DFT results

Crystal; Symmetry; System; Method; Remark; Result
α-cristobalite SiO2(101) with 4.9 single silanols per nm²; -; "reaction O-GaEt(OH)* + H2O → O-Ga(OH)2* + C2H6 (co-reactant's ligand exchange; following O-H* + GaEt3 → O-GaEt2* + C2H6 and then O-GaEt2* + H2O → O-GaEt(OH)* + C2H6; the grafted Ga is bonded to one O and one OH of the surface), 1.63 nm² cell"; r2SCAN+rVV10; not checked against measurements; "reaction energy (from the separated reactants to the separated products) -0.03 eV; reaction energy (from the separated reactants to the separated products, at the best site found) -0.61 eV; reaction energy (from the separated reactants to the adsorbed products, before desorption) -0.34 eV; desorption energy of the gaseous product 0.31 eV"
amorphous mixed oxide of indium, gallium and zinc in the atomic proportions 1:2:1; -; "Ga atom (with a share of the trapped electrons; neighbours O at 1.87, 1.88 and 1.91 Å; nearest metal Ga at 2.70 Å; 1.58 Å from the defect) at an O vacancy (charge 0; the missing O was bonded to 1 In and 2 Ga; nearest metals Ga at 1.5 Å, Ga at 1.6 Å, In at 2.3 Å, Zn at 2.9 Å and Zn at 2.9 Å)"; LAK ΔSCF on r2SCAN geometries; "not checked against measurements; a learned potential made the glass"; core-level Ga 2p binding-energy shift (relative to its element's mean in the defect-free film) -0.69 eV
bulk CrF3; R-3c; etch reaction CrF3(s) + 2 Hacac(g) → CrF(acac)2(g) + 2 HF(g); ωB97M-V//r2SCAN+rVV10; only r2SCAN+rVV10 has a lab check's verdict; overall reaction energy per atom removed 2.06 eV
reaction SiF* → F* + Si* on Si-terminated tetragonal WSi2(112) precovered with 16.9 Si per nm²; -; surface cell area 1.24 nm²; rev-vdW-DF2; "this method missed its lab check on clean surfaces' barriers; the layer has a lower arrangement that the search missed; the surface itself rearranges; counts from the reactant's rearranged layer"; energy of the transition state less that on the clean surface, both relative to the gas 0.08 eV